DFT results

Formula	Space group	Case	Theory	(100) surface energy γ for the lowest-energy termination at the silicon-rich limit [J m-2]	Work function Φ of the lowest-energy (100) surface termination at the Si-rich limit [eV]
B20 cobalt monosilicide	P2$_1$3	face: (1 0 0), rich: Si	r2SCAN	2.03	4.70